Within PBEsol, Si: the Si(001) surface with 1 B, 1 C, 1 Si and 1 H added, structure 51e7b2 is found to have an energy change from the start of -0.25 eV.

Within PBEsol, HfO2: polar orthorhombic HfO2 with 1 Al, 1 La and 1 O added, and 2 Hf removed, in charge state −2, structure 43d53b is found to have an energy change from the start of -1.16 eV.

Within r2SCAN meta-GGA, SiC: 4H-SiC with 2 O and 1 H added, structure f9aa19 is found to have an energy change from the start of -4.54 eV.